Task: estimate the r²SCAN result for the Pd3Si-terminated Fe2P-type Pd2Si(0001) / 7.4 O atoms per nm² / Pd3Si2-terminated Fe2P-type Pd2Si(0001) junction (stack order bottom → top, close-packed atomic rows parallel, both electrodes aligned) (remark: an idealized interface; a lower structure may exist).
Answer: net Bader charge per unit area of the O -12.3 e/nm²